DFT results

When the reaction RuCp2 → Ru(C5H5)* + C5H5* (RuCp2 = bis(cyclopentadienyl)ruthenium) on OH-terminated monoclinic HfO₂(1̄11) (2.3 terminal and 2.3 bridging OH nm⁻²) (1.31 nm² supercell) is calculated with rev-vdW-DF2//r2SCAN+rVV10 (remark: r2SCAN+rVV10 missed its lab check on barriers; the adsorbed and transition states count from slightly different forms of the surface), the ETS − EIS, with the adsorbed state as initial state (IS) is 2.10 eV.

We ran transition-state theory on r2SCAN+rVV10 on the reaction MoOF4 → MoF4* + O* at a full inhibitor layer of butanethiol (bound by BuSH → C4H9S* + ½ H2; 6.1 per nm²), less one molecule per cell, on clean W(110) surface (at a gas pressure of 10 Pa, in a 1.48 nm² simulation cell) (remark: not checked against measurements; from a constrained structure, not a true saddle; the rate leaves out the wait in a deeper state, so may be far too fast; the reference layer relaxed to a lower form; the top may be a constrained point on the way into the layer; with estimated vibrations) and found that its log10 kr (reverse reaction, kr in s⁻¹) at 400 °C is -4.0 and its log10 of the reaction probability per impingement at T = 400 °C is 0.0.

We ran transition-state theory on optB88-vdW//r2SCAN+rVV10 on the reaction AlHMe2 → C2H6Al* + H* (by C-H scission, on the surface's metal atoms; AlHMe2 = hydridodimethylaluminium) at a full inhibitor layer of aniline (bound by aniline → C6H6N* + ½ H2; 4.5 per nm²) on bare TiN(100) (1.78 nm² cell, gas at 10 Pa) (remark: not checked against measurements; an unconfirmed saddle; assumes that the H is carried off; other bonds change too; with estimated vibrations) and found that its log10 of net reaction events per site per second at 150 °C, disregarding competing reactions is -24.6, its log10 of net reaction events per site per second at 250 °C, disregarding competing reactions is -20.4 and its log10 of net reaction events per site per second at 350 °C, disregarding competing reactions is -17.5.

When the reaction O-H* + HfCp(NMe2)3 → O-Hf(C5H5)(NMe2)2* + HNMe2 (HfCp(NMe2)3 = (cyclopentadienyl)tris(dimethylamido)hafnium) on (101) surface of α-cristobalite SiO₂ with 4.9 single Si-OH groups per nm² (1.63 nm² supercell) is calculated with ωB97M-V//r2SCAN+rVV10 (remark: not checked against measurements), the energy of the adsorbed products relative to the separated reactants is -2.37 eV, the energy of the separated products relative to the separated reactants is -1.59 eV and the energy of desorption of the volatile product is 0.78 eV.

When the reaction Ru(tmm)(CO)3 → Ru(tmm)(CO)2* + CO (Ru(tmm)(CO)3 = tricarbonyl(trimethylenemethane)ruthenium) at a full inhibitor layer of (dimethylamino)trimethylsilane (bound by SiMe3(NMe2) + H* → SiC3H9* + C2H7N; 3.4 per nm²), less one molecule per cell, on OH/H-terminated Si(100)-(2×1) (one of each per dimer, all OH on the same side of the dimer row) (at a gas pressure of 10 Pa, in a 1.18 nm² simulation cell) is calculated with transition-state theory on optB88-vdW//r2SCAN+rVV10 (remark: not checked against measurements; from a constrained structure, not a true saddle; with estimated vibrations), the activation energy of the reaction from the adsorbed state, from the local Arrhenius slope at 250 °C is 1.92 eV, the log10 of the first-order rate constant for reaction of the adsorbed species, in s⁻¹, at 250 °C is -5.3, the log10 kr (reverse reaction, kr in s⁻¹) at 250 °C is 11.7 and the log10 of the reaction probability per impingement at T = 250 °C is -14.6.

When the reaction [C6H6N]* + TiBr4 → Br* + [C6H6N]TiBr3 at a full inhibitor layer of aniline (bound by aniline → C6H6N* + ½ H2; 5.4 per nm²) on clean Cu(111) surface (at a gas pressure of 10 Pa, in a 1.48 nm² simulation cell) is calculated with transition-state theory on r2SCAN+rVV10 (remark: not checked against measurements; a lower path may exist; from a constrained structure, not a true saddle; with estimated vibrations), the log10 of the prefactor of the reaction from the adsorbed state in s⁻¹ at 400 °C is 12.7 and the log10 of the first-order rate constant for reaction of the adsorbed species, in s⁻¹, at 400 °C is -32.8.

When the reaction O-[C6H11]* + Ru(EtCp)2 → O-Ru(EtCp)* + [C6H11]EtCp (Ru(EtCp)2 = bis(ethylcyclopentadienyl)ruthenium) at a full inhibitor layer of 3-hexyne (bound by hexyne + H* → C6H11*; 2.7 per nm²), less one molecule per cell, on amorphous WO₃ with an OH density of 4.1 nm⁻², as a model of native W oxide (at a gas pressure of 10 Pa, in a 1.46 nm² simulation cell) is calculated with transition-state theory on HSE06-D3(BJ)//r2SCAN+rVV10 (remark: not checked against measurements; from a constrained structure, not a true saddle; one patch of a glass that a learned potential made; with estimated vibrations), the log10 of the first-order rate constant for reaction of the adsorbed species, in s⁻¹, at 250 °C is -41.3.

We ran rev-vdW-DF2//r2SCAN+rVV10 on a full inhibitor layer of butylphosphonic acid (bound by BuPO3H2 → PC4H10O3* + ½ H2) on bare cubic TaN(100), distorted (1.54 nm² cell, 5.2 molecules per nm²) (remark: r2SCAN+rVV10 missed its lab check on layers' densities and losses; its electronic state is in doubt; r2SCAN+rVV10's magnetism here may be an artefact) and found that its mean reaction energy, ΔE_rxn, per molecule is -3.85 eV.